DFT results

According to r²SCAN+rVV10, a Cl atom (bonded to Si of the surface; one of 2 alike) of reacted SnCl4 (split into Cl2Sn (on Si) and 2 × Cl (on Si)) on bare Si(100), with buckled dimers (p(2×2)) (coverage 0.85 per nm²) (remark: other products may be lower) has a Cl(adsorbate)-Si(surface) bond distance of 2.09 angstrom and a Δz above the uppermost heavy atom of the adsorbate-free surface of 1.6 angstrom. According to r²SCAN+rVV10, a Cl atom (in Cl2HOSi; bonded to Si; one of 2 alike) of the adsorbed product of the step O-SiCl3* + H2O → O-SiCl2(OH)* + HCl (earlier: SiCl4 binds at O-H and loses Cl as HCl) on α-cristobalite SiO2(101) with 4.9 single silanols per nm² (coverage 0.61 per nm²) (remark: the product may have lower forms) has a d_Cl-Si of 2.03 angstrom and a Δz above the uppermost heavy atom of the adsorbate-free surface of 2.0 angstrom. According to r²SCAN+rVV10, a Cl atom (bonded to Si of the surface) of reacted ClF3 (split into Cl (on Si) and 3 × F (on Si)) on adsorbate-free (111) surface of CoSi2 with Si/Co/Si as its top three atomic layers (at a coverage of 0.91/nm²) (remark: other products may be lower) has a Cl(adsorbate)-Si(surface) bond distance of 2.06 angstrom and a Δz above the uppermost heavy atom of the adsorbate-free surface of 1.9 angstrom. At the r²SCAN+rVV10 level, a Cl atom (in Cl3Si; bonded to Si, and to Ir of the surface) of reacted Si2Cl6 (split into Cl2Si (on Ir and O), Cl3OSi (with O from the slab, on Ir) and Cl (on Ir)) on Ir(111) with a quarter monolayer of O adsorbed at fcc hollows in a (2×2) pattern (at a coverage of 0.98/nm²) (remark: other products may be lower) shows a d_Cl-Si of 2.08 angstrom, a Cl(adsorbate)-Ir(surface) bond distance of 2.67 angstrom and a Δz above the uppermost heavy atom of the adsorbate-free surface of 1.5 angstrom. According to r²SCAN+rVV10, a Cl atom (in ClSi; bonded to Si) of reacted SiCl4 (split into ClSi (on Mo) and 3 × Cl (on Mo)) on uncovered (110) face of molybdenum (at a coverage of 0.89/nm²) (remark: other products may be lower) has a d_Cl-Si of 2.06 angstrom and a Δz above the uppermost heavy atom of the adsorbate-free surface of 3.9 angstrom. According to r²SCAN+rVV10, a Cl atom (bonded to Si; one of 2 alike) of intact adsorbed SiCl2 on β-Si3N4(0001) surface with 6.0 NH2 and 6.0 NH groups per nm² (at a coverage of 0.67/nm²) (remark: at best metastable, as a reacted form is lower) has a d_Cl-Si of 2.17 angstrom and a Δz above the uppermost heavy atom of the adsorbate-free surface of 2.5 angstrom. At the r²SCAN+rVV10 level, a Cl atom (bonded to Si of the surface; one of 2 alike) of reacted SOCl2 (split into OS (on Ni and Si) and 2 × Cl (on Si)) on clean (010)-oriented NiSi surface (Pnma convention, b shorter than a and c) (at a coverage of 0.89/nm²) (remark: the thin slab distorts; the surface is metastable, as it has a lower form; other products may be lower) shows a Cl(adsorbate)-Si(surface) bond distance of 2.07 angstrom and a Δz above the uppermost heavy atom of the adsorbate-free surface of 2.1 angstrom. According to r²SCAN+rVV10, a Cl atom (in Cl5Si2; bonded to Si; one of 3 alike) of the adsorbed product of the step O-H* + Si2Cl6 → O-Si(SiCl3)Cl2* + HCl (SiCl3 = trichlorosilyl) on hydroxylated (-111) surface of monoclinic HfO2 with 2.3 terminal and 2.3 bridging OH groups per nm² (at a coverage of 0.76/nm²) (remark: the product may have lower forms) has a d_Cl-Si of 2.05 angstrom and a Δz above the uppermost heavy atom of the adsorbate-free surface of 4.2 angstrom. According to r²SCAN+rVV10, a Cl atom (bonded to Si, and to Ru of the surface; one of 4 alike) of intact adsorbed Si2Cl6 on bare RuAl(110) (coverage 1.00 per nm²) (remark: at best metastable, as a reacted form is lower) has a d_Cl-Si of 2.06 angstrom, a Cl(adsorbate)-Ru(surface) bond distance of 2.56 angstrom and a Δz above the uppermost heavy atom of the adsorbate-free surface of 2.6 angstrom. According to r²SCAN+rVV10, a Cl atom (in Cl3Si; bonded to Si) of reacted SiCl4 (split into Cl3Si (on O and Zr) and Cl (on Zr)) on clean m-ZrO2(-111) (at a coverage of 0.75/nm²) (remark: other products may be lower) has a d_Cl-Si of 2.01 angstrom and a Δz above the uppermost heavy atom of the adsorbate-free surface of 3.1 angstrom. At the r²SCAN+rVV10 level, a Cl atom (bonded to Si, and to Ga of the surface) of intact adsorbed SiHCl3 on bare non-crystalline InGaZnO4 (at a coverage of 0.86/nm²) (remark: one small patch, and a learned potential made the glass; partly dissociated, with a bond stretched by over 18%; at best metastable, as a reacted form is lower) shows a d_Cl-Si of 2.21 angstrom, a Cl(adsorbate)-Ga(surface) bond distance of 2.64 angstrom and a Δz above the uppermost heavy atom of the adsorbate-free surface of -0.6 angstrom. At the r²SCAN+rVV10 level, a Cl atom (in Cl3Si; bonded to Si, and to Al of the surface) of reacted SiCl4 (split into Cl3Si (on Al) and Cl (on Al)) on bare Al(111) (coverage 0.91 per nm²) (remark: other products may be lower) shows a d_Cl-Si of 2.19 angstrom, a Cl(adsorbate)-Al(surface) bond distance of 2.61 angstrom and a Δz above the uppermost heavy atom of the adsorbate-free surface of 2.7 angstrom.